First-principles data

formula & method & remark & result \\
\hline
cubic La2Hf2O7 (110)/cubic Cu3VS4 (110) stack & r2SCAN+rVV10 & - & work of separation per unit area 0.82 J m⁻²; shortest distance across the interface 1.88 Å; interface dipole -0.87 eV \\
cubic NdSe (100)/trigonal Ag2BaS2 (10-11) stack & r2SCAN+rVV10 & this method failed a lab check: work of separation & work of separation per unit area 0.88 J m⁻² \\